Simulation summary

| Formula | Symmetry | Theory | Result |
|---|---|---|---|
| TlGeCl3 | P2_12_12_1, no. 19 | DFT-HSE06 | computed least direct gap 3.79 eV |
| BeAl2SiO6 | P2_1/c, no. 14 | r2SCAN+rVV10 | bulk modulus 219 GPa |